First-principles data

## Zn5S3Te2 (Imm2)
r²SCAN results
remark: without LO-TO splitting
ω_max(Γ): 331 cm^-1

## RbInS2 (R-3m)
AM05 results
remark: without LO-TO splitting
ω_max(Γ): 275 cm^-1

## AgCuHgSnS4 (I-4)
MACE-MPA-0 (machine-learned potential) results
remark: without LO-TO splitting
ω_max(Γ): 303 cm^-1

## SeO2 (Pmc21), +3% uniaxial strain along [010], other dimensions held
rVV10 results
remark: without LO-TO splitting
ω_max(Γ): 855 cm^-1

## Sr2AlVO6 (Fm-3m)
PET-MAD-S 1.6 (machine-learned potential) results
remark: without LO-TO splitting
ω_max(Γ): 812 cm^-1

## Mg2In (Immm)
GGA-PBEsol results
remark: without LO-TO splitting
ω_max(Γ): 234 cm^-1

## hexagonal WC (P-6m2)
SevenNet-0 (machine-learned potential) results
remark: without LO-TO splitting
ω_max(Γ): 467 cm^-1

## MgLa2Al (Fm-3m)
PET-OMAD-S (machine-learned potential) results
remark: without LO-TO splitting
ω_max(Γ): 200 cm^-1